Simulation summary

| Compound | Space group | Theory | Result |
|---|---|---|---|
| triclinic Ag3As2MgO8 | P1 | DFT-HSE06 | sizes of the largest moments within atomic spheres (Ag) 0.50 μB; sizes of the largest moments within atomic spheres (O) 0.12 μB |
| MgV3O7 | Pnma | DFT-HSE06 | sizes of the largest moments within atomic spheres (V) 0.71 μB |
| triclinic lithium nickel neptunium oxide Li2NiNpO6 | P1 | DFT-HSE06 | sizes of the largest moments within atomic spheres (Ni) 0.95 μB |
| monoclinic potassium cobalt fluoride K2Co3F8 | C2/m | DFT-HSE06 | sizes of the largest moments within atomic spheres (Co) 2.65 μB |
| Th4PaO10 | I4/m | DFT-HSE06 | sizes of the largest moments within atomic spheres (Pa) 0.80 μB |
| Rb2MoI2Br4 | C2/m | DFT-HSE06 | sizes of the largest moments within atomic spheres (Mo) 1.50 μB |
| orthorhombic cesium copper scandium sulfide CsCuScS3 | Cmcm | DFT-HSE06 | sizes of the largest moments within atomic spheres (Cu) 0.46 μB; sizes of the largest moments within atomic spheres (S) 0.14 μB |
| Mg2TaVO6 | P21/m | DFT-HSE06 | sizes of the largest moments within atomic spheres (V) 1.53 μB |
| triclinic sodium lithium mercury fluoride Na2LiHgF6 | P1 | DFT-HSE06 | sizes of the largest moments within atomic spheres (Hg) 0.35 μB; sizes of the largest moments within atomic spheres (F) 0.17 μB |
| monoclinic barium osmium oxide BaOs2O8 | C2/m | DFT-HSE06 | sizes of the largest moments within atomic spheres (Os) 0.30 μB; sizes of the largest moments within atomic spheres (O) 0.10 μB |
| Rb2Cd3ScF12 | R-3m | DFT-HSE06 | sizes of the largest moments within atomic spheres (F) 0.13 μB |
| triclinic Co2O24P6Ti3V | P1 | DFT-HSE06 | sizes of the largest moments within atomic spheres (Co) 2.69 μB; sizes of the largest moments within atomic spheres (V) 1.51 μB; sizes of the largest moments within atomic spheres (Ti) 0.56 μB |
| Na2FeRhO4 | P2/m | DFT-HSE06 | sizes of the largest moments within atomic spheres (Fe) 4.06 μB; sizes of the largest moments within atomic spheres (O) 0.21 μB |
| triclinic lithium silver palladium fluoride Li2AgPdF6 | P1 | DFT-HSE06 | sizes of the largest moments within atomic spheres (Pd) 0.62 μB; sizes of the largest moments within atomic spheres (F) 0.11 μB |
| Tl2NiVF6 | Fm-3m | DFT-HSE06 | sizes of the largest moments within atomic spheres (V) 2.31 μB; sizes of the largest moments within atomic spheres (Ni) 1.77 μB |
| monoclinic cobalt manganese oxide CoMn2O6 | C2/m | DFT-HSE06 | sizes of the largest moments within atomic spheres (Mn) 2.68 μB; sizes of the largest moments within atomic spheres (Co) 1.11 μB |
| tetragonal magnesium manganese iron oxide MgMnFeO4 | P4_122 | DFT-HSE06 | sizes of the largest moments within atomic spheres (Fe) 3.83 μB; sizes of the largest moments within atomic spheres (Mn) 3.29 μB; sizes of the largest moments within atomic spheres (O) 0.13 μB |
| NiBrCl2 | P-1 | DFT-HSE06 | sizes of the largest moments within atomic spheres (Ni) 1.68 μB; sizes of the largest moments within atomic spheres (Cl) 0.14 μB |
| triclinic Mn3NiO24P6Sn2 | P1 | DFT-HSE06 | sizes of the largest moments within atomic spheres (Mn) 4.08 μB; sizes of the largest moments within atomic spheres (Ni) 1.73 μB |
| LiCu2BP2O8(OH)2 | C2/c | DFT-HSE06 | sizes of the largest moments within atomic spheres (Cu) 0.79 μB |
| cubic Ba4ClO18Os6 | I23 | DFT-HSE06 | sizes of the largest moments within atomic spheres (Os) 0.81 μB |
| monoclinic Ba2LaO6Te | C2/m | DFT-HSE06 | sizes of the largest moments within atomic spheres (Te) 0.14 μB; sizes of the largest moments within atomic spheres (O) 0.12 μB |
| triclinic F2FeLi2O8P2V | P-1 | DFT-HSE06 | sizes of the largest moments within atomic spheres (Fe) 4.11 μB; sizes of the largest moments within atomic spheres (V) 1.53 μB |
| monoclinic strontium iron iridium oxide Sr3Fe2IrO9 | C2/m | DFT-HSE06 | sizes of the largest moments within atomic spheres (Fe) 3.95 μB; sizes of the largest moments within atomic spheres (Ir) 1.22 μB; sizes of the largest moments within atomic spheres (O) 0.23 μB |
| Ba3Mn2TaO9 | C2/m | DFT-HSE06 | sizes of the largest moments within atomic spheres (Mn) 3.11 μB; sizes of the largest moments within atomic spheres (O) 0.18 μB |
| monoclinic yttrium chromium chloride YCrCl6 | C2 | DFT-HSE06 | sizes of the largest moments within atomic spheres (Cr) 2.77 μB |
| rhombohedral cobalt molybdenum fluoride CoMoF6 | R-3 | DFT-HSE06 | sizes of the largest moments within atomic spheres (Co) 2.66 μB; sizes of the largest moments within atomic spheres (Mo) 1.11 μB |
| K3TiCl6 | P21/c | DFT-HSE06 | sizes of the largest moments within atomic spheres (Ti) 0.83 μB |
| Li2MnI4 | I-42m | DFT-HSE06 | sizes of the largest moments within atomic spheres (Mn) 4.52 μB |
| trigonal barium yttrium tin oxide Ba3YSn2O9 | P-3m1 | DFT-HSE06 | sizes of the largest moments within atomic spheres (O) 0.14 μB |
| trigonal cesium yttrium manganese chloride CsYMnCl6 | P312 | DFT-HSE06 | sizes of the largest moments within atomic spheres (Mn) 4.51 μB |
| triclinic Cu2MnO48P12Zr8 | P-1 | DFT-HSE06 | sizes of the largest moments within atomic spheres (Mn) 4.44 μB |